Compound & Space group & System & Functional & Lowest q = 0 optical phonon frequency ν$_{opt}$ (minus sign if imaginary) [1/cm] \\
\hline
ScInN$_{2}$ & #123 & ε_[110] = +3.6%, uniaxial & PET-OMat-S (machine-learned potential) & -99.28 \\
tungsten disulphide (WS$_{2}$) & #194 & biaxial ε$_{∥}$ = +1.2%, (0001) plane & LDA & 31.39 \\
Ga$_{5}$AlN$_{2}$P$_{4}$ & #8 & - & MACE-MPA-0 (machine-learned potential) & 83.28 \\
cubic lithium bismuthide & #225 & biaxial ε$_{∥}$ = +2.4%, (001) plane & PBEsol & 150.4 \\